DFT results

crystal; case; method; remark; result
initially bare Cu(111), then modified (added N: 6.1 per nm²); recoil ejection of N from the surface, kick along the outward normal to the N atom, which has 4 N-Cu bonds to the surface and lies 0.16 Å below the highest atom, 0.66 nm² cell at 0 K; r2SCAN molecular dynamics; this method missed its lab check on differences between elements' cohesive energies; "minimum recoil energy for ejection 6.02 eV; Eth(recoil)/E_removal(frozen atoms) 1.13"
pristine Al(110) after an uptake of 6.7 Cl atoms nm⁻²; recoil ejection of Al from the surface, outward kick perpendicular to the surface on the Al atom (7 Al-Al plus 2 Al-Cl surface bonds, 2.08 Å below the top atom), 0.90 nm² supercell at 0 K; r2SCAN molecular dynamics; "this method missed its lab check on differences between elements' cohesive energies; it passes close to another atom"; recoil ejection threshold for Al leaving as AlCl2 8.01 eV